DFT results

r2SCAN gives Mg2SiO4 [C2/m] (at 7.5 GPa) an enthalpy relative to the Pnma structure of 247.4 meV/atom.